compound & symmetry & system & method & remark & result \\
\hline
Ta3SrO6 & R3m & neutral Ta vacancy, simulation box of 50 atoms & r2SCAN+SOC & - & density of states within about 0.4 eV of the Fermi level 0.333 states/eV per atom \\
BaCaPtAl & R3m & - & DFT-PBEsol & - & density of states within about 0.4 eV of the Fermi level 0.892 states/eV per atom; shear modulus (Hill average) 5.91 GPa; Young's modulus (Hill average) 16.39 GPa; elastic constant C11 49.70 GPa; elastic constant C12 37.98 GPa; elastic constant C13 12.96 GPa \\
AlCuZn2Ca2 & Cmcm & - & DFT-HSE06 & - & density of states within about 0.4 eV of the Fermi level 0.380 states/eV per atom \\
CuPt2 & I41/amd & - & rMS-RPBEl & doubtful & density of states within about 0.4 eV of the Fermi level 0.441 states/eV per atom \\
6R-tantalum(IV) selenide & - & - & DFT (LDA) & - & density of states within about 0.4 eV of the Fermi level 0.559 states/eV per atom \\
Al2CuCr & P4/mmm & neutral Al antisite on the Cr site, simulation box of 32 atoms & HSEsol & - & density of states within about 0.4 eV of the Fermi level 0.276 states/eV per atom; spin polarisation near the Fermi level 0.93 %; net spin moment of the cell 22.61 μB; largest spin moment on one atom 3.327 μB \\
Co3Ir3WNb & Amm2 & Rh at the Ir position (site 1 of 2), 1 of 12 replaced & HSEsol & - & density of states within about 0.4 eV of the Fermi level 0.288 states/eV per atom; spin polarisation near the Fermi level 4.85 %; net spin moment of the cell 12.93 μB; largest spin moment on one atom 1.784 μB \\
AlCu3Ca2Ge4 & P-4m2 & - & HSEsol & - & density of states within about 0.4 eV of the Fermi level 0.225 states/eV per atom; shear modulus (Hill average) 50.03 GPa; Young's modulus (Hill average) 125.4 GPa; elastic constant C11 137.8 GPa; elastic constant C12 56.98 GPa; elastic constant C13 48.51 GPa \\
C15 Co2Nb & Fd-3m & Mg at the Co position, 1 of 16 replaced & DFT-PBEsol & - & density of states within about 0.4 eV of the Fermi level 1.448 states/eV per atom \\
Si7C5 & Pm & neutral C vacancy (site 5 of 5), 24-atom cell & DFT-r2SCAN & - & density of states within about 0.4 eV of the Fermi level 0.177 states/eV per atom \\
Ba2Ga3Al & Fmmm & La substituting for Ba (next to 4 Al and 8 Ga), 1 in 8 & DFT-HSE06 & - & density of states within about 0.4 eV of the Fermi level 0.481 states/eV per atom \\
In5BN3P3 & P3m1 & - & DFT-r2SCAN & - & density of states within about 0.4 eV of the Fermi level 0.073 states/eV per atom \\
Nb2Ta2Hf & R-3m & neutral Ta antisite on the Hf site, simulation box of 35 atoms & DFT-PBEsol & - & density of states within about 0.4 eV of the Fermi level 1.361 states/eV per atom \\
fluorite-type CoSi2 & Fm-3m & Sb substituting for Co, 1 in 8 & DFT (LDA) & - & density of states within about 0.4 eV of the Fermi level 0.248 states/eV per atom \\
Ni2In3 & P-3m1 & Er substituting for In (11-fold site), 1 in 18 & DFT-PBEsol & - & density of states within about 0.4 eV of the Fermi level 0.521 states/eV per atom; spin polarisation near the Fermi level -28.61 %; net spin moment of the cell 2.678 μB; largest spin moment on one atom 2.591 μB \\
Ga2In2PdSr & Cmc21 & - & DFT (LDA) & - & density of states within about 0.4 eV of the Fermi level 0.363 states/eV per atom \\
ZnTi2N MAX phase & - & - & revTPSS & - & density of states within about 0.4 eV of the Fermi level 0.537 states/eV per atom \\
PdRhY2 & I4/mmm & - & BEEF-vdW & - & density of states within about 0.4 eV of the Fermi level 0.561 states/eV per atom \\
GaCa4P & P4/mmm & neutral P self-interstitial, simulation box of 24 atoms & DFT-HSE06 & - & density of states within about 0.4 eV of the Fermi level 0.277 states/eV per atom \\
Pd4HfMg3 & I4/mmm & neutral interstitial C, simulation box of 32 atoms & DFT-PBEsol & - & density of states within about 0.4 eV of the Fermi level 0.475 states/eV per atom \\
Cu5PtSc6 & Cmmm & - & BLYP & - & density of states within about 0.4 eV of the Fermi level 0.793 states/eV per atom \\
Au2NiCo3Mn2N & Fmm2 & - & optB88-vdW & - & density of states within about 0.4 eV of the Fermi level 0.829 states/eV per atom; spin polarisation near the Fermi level -21.23 %; largest spin moment on one atom 2.907 μB \\
Cr3Si-type V3Ge & - & Cr at the Ge position, x_Cr = 25% & DFT (LDA) & - & density of states within about 0.4 eV of the Fermi level 1.096 states/eV per atom \\
Zn4Sr2GeSi3 & P-4m2 & - & HSEsol & - & density of states within about 0.4 eV of the Fermi level 0.172 states/eV per atom \\
Al4CoRu3 & P4/mmm & neutral Al vacancy (8-fold site), simulation box of 32 atoms & DFT-PBEsol & - & density of states within about 0.4 eV of the Fermi level 0.820 states/eV per atom \\
V2Nb3TaC3 & P3m1 & - & GAM & - & density of states within about 0.4 eV of the Fermi level 0.528 states/eV per atom \\
MnNi3Se4 & P-43m & S substituting for Se, 1 in 16 & DFT-HSE06 & doubtful: the average over energy may be far from the value at the Fermi level itself, and can even change the other way & density of states within about 0.4 eV of the Fermi level 0.381 states/eV per atom \\
Ir4Mn & I4/m & - & DFT-HSE06 & not the ground state & density of states within about 0.4 eV of the Fermi level 0.571 states/eV per atom; spin polarisation near the Fermi level 20.68 %; largest spin moment on one atom 4.101 μB \\
Cr3Si-type PtMo3 & - & vanadium at the Mo position, 1 of 24 replaced & DFT-r2SCAN & - & density of states within about 0.4 eV of the Fermi level 0.970 states/eV per atom \\
hcp cobalt metal & - & substitutional Ir, 1 of 36 replaced & DFT-PBEsol & - & density of states within about 0.4 eV of the Fermi level 1.038 states/eV per atom; spin polarisation near the Fermi level -37.62 %; net spin moment of the cell 56.09 μB; largest spin moment on one atom 1.696 μB \\
SnGa3Pt4Ba2 & P-4m2 & neutral Sn antisite on the Pt site (site 2 of 3), simulation box of 30 atoms & DFT-r2SCAN & - & density of states within about 0.4 eV of the Fermi level 0.460 states/eV per atom \\
AlGaMn & P42/mmc & neutral Ga vacancy, simulation box of 24 atoms & DFT-PBEsol & - & density of states within about 0.4 eV of the Fermi level 0.678 states/eV per atom; spin polarisation near the Fermi level -9.04 %; net spin moment of the cell 11.44 μB; largest spin moment on one atom 1.687 μB \\